DFT results

r²SCAN+U run on Na₂NiF₄ (Pbca) finished: E_f = -2.70 eV per atom
r2SCAN meta-GGA run on Pd₅AgP₂ (Immm) finished: E_f = -0.40 eV per atom
r2SCAN meta-GGA run on PdGaF₅ (Immm) finished: E_f = -2.21 eV per atom
r2SCAN meta-GGA run on Nb3W4Mo4 (C2/m) finished: E_f = -0.07 eV per atom
r²SCAN+U run on Sr₃LaFe₂O₈ (Amm2) finished: E_f = -2.71 eV per atom
r2SCAN meta-GGA run on ScHfRu₂ (P4/mmm) finished: E_f = -0.76 eV per atom
r²SCAN+rVV10 run on CsNaVSe3 (Cmcm) finished: E_f = -1.18 eV per atom
r2SCAN meta-GGA run on Rh₁₂ZnB₆ (Im3̄) finished: E_f = -0.32 eV per atom
r²SCAN+rVV10 run on Ba₂MnSe₃ (Cmcm) finished: E_f = -1.86 eV per atom
r²SCAN+rVV10 run on C₁₁H₁₂O₂S₂ (P2₁) finished: E_f = -0.10 eV per atom
r2SCAN meta-GGA run on Cs₃Re₂OF₁₀ (I4/mmm) finished: E_f = -2.69 eV per atom
r2SCAN meta-GGA run on Ba₂YZn₆ (P6/mmm) finished: E_f = -0.20 eV per atom
r2SCAN meta-GGA run on La₃Mg₃Pt₂In (P6̄2m) finished: E_f = -0.77 eV per atom
r2SCAN meta-GGA run on Ti₁₃Co₂ (P1̄) finished: E_f = -0.01 eV per atom
r2SCAN meta-GGA run on Mg₆CuIn₂ (P6̄2m) finished: E_f = -0.11 eV per atom
r2SCAN meta-GGA run on Mn₂Pt₅Al (Pbam) finished: E_f = -0.77 eV per atom